First-principles data

Crystal  Symmetry  System  Theory  Remark  Result
Ba2Mg3Ag  R-3m  Sr substituting for Ba, 1 in 8  PBEsol  -  density of states within about 0.4 eV of the Fermi energy 0.851 states/eV per atom
hexagonal ScZn2  P6_3/mmc  -  HSE06  -  density of states within about 0.4 eV of the Fermi energy 0.576 states/eV per atom
trigonal Ba3Fe2InO9  P-3m1  Mn on the Fe site (Mn_Fe), 1 out of 4  HSE06  -  density of states within about 0.4 eV of the Fermi energy 0.066 states/eV per atom; spin polarization near the Fermi level 82.62 %; net spin magnetic moment per cell 13 μB; highest spin magnetic moment among all atomic sites 3.531 μB
hexagonal Ni2SnSb  P-6m2  neutral Sn monovacancy (V_Sn), cell size N_atoms = 32  r2SCAN+rVV10  -  density of states within about 0.4 eV of the Fermi energy 0.498 states/eV per atom
cubic IrRhZnAl  P-43m  -  r2SCAN+SOC  -  density of states within about 0.4 eV of the Fermi energy 0.280 states/eV per atom
r-TiAl2  -  Mg on the Al site (Mg_Al) (next to 8 Al and 4 Ti), 1 out of 16  r²SCAN  -  density of states within about 0.4 eV of the Fermi energy 0.427 states/eV per atom
MgIr2  P63/mmc  -  HSE06  -  density of states within about 0.4 eV of the Fermi energy 0.556 states/eV per atom
tetragonal Pd9CuZn2  P4/mmm  Ga on the Zn site (Ga_Zn), 1 out of 8  r²SCAN  -  density of states within about 0.4 eV of the Fermi energy 0.801 states/eV per atom
Pt2In3  P-3m1  -  HSE06  -  density of states within about 0.4 eV of the Fermi energy 0.202 states/eV per atom
tetragonal ScZr4N4  I4/m  Y on the Sc site (Y_Sc), 1 out of 4  MS-B86bl  -  density of states within about 0.4 eV of the Fermi energy 0.349 states/eV per atom
monoclinic Au4InSb  P2/c  neutral In-on-Sb antisite defect (In_Sb), cell size N_atoms = 24  HSEsol  -  density of states within about 0.4 eV of the Fermi energy 0.303 states/eV per atom
Fe2Ga2S5  -  In on the Fe site (In_Fe) in a sheet, 1 out of 8  r²SCAN  not the ground state; doubtful: the cells may be in different spin or electronic states, so their differences needn't come from the stated change  density of states within about 0.4 eV of the Fermi energy 0.276 states/eV per atom